Calculated properties

With DFT-HSE06, we obtain for in-plane Se_S + V_S pair in a suspended 2H-MoS2 monolayer (remark: a lower bound, as the guest's own compounds aren't counted; not checked against measurements) an E_form (neutral, Mo-rich, solid Se reservoir) of 0.28 eV and an E_form (neutral, S-rich, solid Se reservoir) of 3.21 eV.
Calculations on a vacancy of Mo beside O on Te's site in free-standing monolayer 2H-MoTe2 with DFT-HSE06 (remark: a lower bound, as the guest's own compounds aren't counted; not checked against measurements) yield a formation energy in charge state 0, Mo-rich conditions, with O in equilibrium with O2 gas of 1.99 eV and a formation energy in charge state 0, Te-rich conditions, with O in equilibrium with O2 gas of 1.49 eV.
Calculations on Nb substituting for W next to F substituting for S in free-standing single-layer 2H-WS2 with r2SCAN+rVV10 (remark: a lower bound, as the guest's own compounds aren't counted; not checked against measurements) yield a neutral defect formation energy under W-rich conditions (Nb referenced to bcc Nb, F to F2 gas) of -3.98 eV and a neutral defect formation energy under S-rich conditions (Nb referenced to bcc Nb, F to F2 gas) of -5.26 eV.
With rev-vdW-DF2, we obtain for free-standing 2H-MoSe2 monolayer with Bi at the Mo site (remark: not checked against measurements) a formation energy when neutral (from solid Bi and bcc Mo) of 5.00 eV.